Q: What does HISS give for F on O's site in amorphous InGaZnO4 of low density (4.75 g/cm³) (at an O site originally bonded to Ga at 1.84 Å, Ga at 2.02 Å, In at 2.25 Å, Zn at 2.35 Å) (remark: a learned potential made the glass; not checked against measurements; one site in one model)?
A: The O vacancy filling energy relative to ½F2 (q = 0 empty, q = +1 filled, EF at the CBM, negative if exothermic) is -4.89 eV.